Simulation summary

1. SiO2(101) (α-cristobalite, 4.9 single silanols/nm²), reaction Mg-O-H* + SiH3(NiPr2) → Mg-O-SiH3* + HNiPr2 (next cycle's ligand exchange; following O-H* + MgCp2 → O-Mg(C5H5)* + CpH and then O-Mg(C5H5)* + H2O → O-Mg(OH)* + CpH; the grafted Mg is bonded to two O and one OH of the surface), 1.63 nm² cell: transition-state theory on rev-vdW-DF2//r²SCAN+rVV10 (remark: r2SCAN+rVV10 missed its lab check on barriers; a higher saddle may lie on the way; the reference surface relaxed to a lower form; the starting fragment isn't quite the equation's; the surface rearranged as it relaxed) log10 of the rate constant of crossing the barrier in s⁻¹ (from the adsorbed state, 100 °C) 4.4, log10 of the rate constant of crossing the barrier in s⁻¹ (from the adsorbed state, 200 °C) 6.0, log10 of the rate constant of crossing the barrier in s⁻¹ (from the adsorbed state, 300 °C) 7.1, log10 of the rate constant of crossing the barrier in s⁻¹ (from the adsorbed state, 400 °C) 7.8